First-principles data

compound	symmetry	case	theory	remark	result
cubic LaSn₂	Fd3̄m, #227	-	AM05	-	N(E) within ~0.2 eV of EF 0.795 states/eV per atom
V8Pt	I4/mmm	-	PBEsol	-	N(E) within ~0.2 eV of EF 0.996 states/eV per atom; Hill-averaged shear modulus GH 70.66 GPa; Young's modulus (Voigt–Reuss–Hill average) 191.1 GPa; c11 342.7 GPa; c12 152.1 GPa; c13 164.0 GPa
monoclinic Nb₃RuCN₃	Pm, #6	lattice parameters set to Mo₃RuCN₃ values	PBEsol	-	N(E) within ~0.2 eV of EF 0.357 states/eV per atom
hexagonal Sc₂As	P6̄2m, #189	-	rev-vdW-DF2	doubtful: the average over energy may be far from the value at the Fermi level itself, and can even change the other way	N(E) within ~0.2 eV of EF 1.252 states/eV per atom
orthorhombic ordered Sn₀.₃₇₅Ge₀.₆₂₅	Amm2, #38	-	mBEEF	-	N(E) within ~0.2 eV of EF 0.050 states/eV per atom
cubic CaLaPdAg	F4̄3m, #216	-	PBEsol	-	N(E) within ~0.2 eV of EF 0.645 states/eV per atom; average electron speed at the Fermi level 5.232 10⁵ m/s; Hill-averaged shear modulus GH 21.70 GPa; Young's modulus (Voigt–Reuss–Hill average) 58.37 GPa; c11 90.49 GPa; c12 48.71 GPa
tetragonal TaRu	P4/nmm, #129	-	SOGGA11	-	N(E) within ~0.2 eV of EF 0.874 states/eV per atom; average electron speed at the Fermi level 3.251 10⁵ m/s
hexagonal TiPtAl	P6₃/mmc, #194	+1.2% uniaxial deformation along [112̄0]	rev-vdW-DF2	-	N(E) within ~0.2 eV of EF 0.695 states/eV per atom
Ge3C	R-3m	-	GFN1-xTB (tight binding)	-	N(E) within ~0.2 eV of EF 0.085 states/eV per atom
rhombohedral ZrSn₂Te₆	R3̄, #148	-	r2SCAN	-	N(E) within ~0.2 eV of EF 0.630 states/eV per atom
trigonal ordered Zr₀.₅Hf₀.₅S₁.₅Te₀.₅	P3m1, #156	+0.5% biaxial strain parallel to (0001)	rVV10	-	N(E) within ~0.2 eV of EF 0.253 states/eV per atom; ΔE vs. the undeformed cell 0.326 meV atom⁻¹; average in-plane stress (tensile positive) 0.543 GPa
orthorhombic ordered Ge₀.₅Si₂.₅C	Pmm2, #25	+2.4% uniaxial deformation along [100]	r²SCAN+SOC	-	N(E) within ~0.2 eV of EF 0.033 states/eV per atom; ΔE vs. the undeformed cell 5.903 meV atom⁻¹; σ (uniaxial, tension positive) 5.249 GPa
tetragonal WRh₅Al₄	P4/mmm, #123	-	r2SCAN	-	N(E) within ~0.2 eV of EF 0.263 states/eV per atom
cubic Cd₃Sn	Pm3̄m, #221	-	HSE06	doubtful	N(E) within ~0.2 eV of EF 0.428 states/eV per atom; average electron speed at the Fermi level 11.23 10⁵ m/s
rhombohedral In₂Al₃N₃P₂	R3m, #160	lattice parameters set to Ga₂Al₃N₃P₂ values	optPBE-vdW	-	N(E) within ~0.2 eV of EF 0.115 states/eV per atom
orthorhombic VMoSi	Ima2, #46	-	LDA (VWN)	-	N(E) within ~0.2 eV of EF 0.955 states/eV per atom
rhombohedral Hf₂SnN	R3m, #160	-	r²SCAN+D3(BJ)	-	N(E) within ~0.2 eV of EF 0.337 states/eV per atom; average electron speed at the Fermi level 6.957 10⁵ m/s; orientationally averaged unscreened plasma frequency 5.313 eV; bare in-plane plasma frequency ωp,ab 6.103 eV; Drude ħω_p (c-axis component) 3.194 eV; orientation-averaged ρλ product 13.25 10⁻¹⁶ Ω m²
tetragonal Mg₂Sc₂Cu₄B	I4/mmm, #139	-	MGGAC	-	N(E) within ~0.2 eV of EF 0.494 states/eV per atom
trigonal V₂Ni	P3̄m1, #164	-	HISS+SOC	-	N(E) within ~0.2 eV of EF 0.439 states/eV per atom
monoclinic Cu₂ZnSnSe₃Te	Cm, #8	+1.2% biaxial strain parallel to (001)	r2SCAN	-	N(E) within ~0.2 eV of EF 0.046 states/eV per atom; ΔE vs. the undeformed cell 1.518 meV atom⁻¹; average in-plane stress (tensile positive) 0.816 GPa
rhombohedral Ag₂AuZn₃	R3̄m, #166	-	LDA	-	N(E) within ~0.2 eV of EF 0.277 states/eV per atom
rhombohedral GaZn₂Ge	R3m, #160	-	rev-vdW-DF2	-	N(E) within ~0.2 eV of EF 0.376 states/eV per atom; average electron speed at the Fermi level 10.92 10⁵ m/s
hexagonal ordered Zn₀.₂₅Mg₀.₇₅	P6̄m2, #187	-	LDA	-	N(E) within ~0.2 eV of EF 0.363 states/eV per atom; average electron speed at the Fermi level 8.989 10⁵ m/s
VPd3	Pm-3m	+0.75% uniaxial strain along [111]	PBEsol	not the ground state	N(E) within ~0.2 eV of EF 1.148 states/eV per atom; average electron speed at the Fermi level 2.215 10⁵ m/s; spin polarization near the Fermi level 89.81 %; largest local magnetic moment (spin contribution) 1.319 μ_B; ΔE vs. the undeformed cell 0.791 meV atom⁻¹; σ (uniaxial, tension positive) 2.337 GPa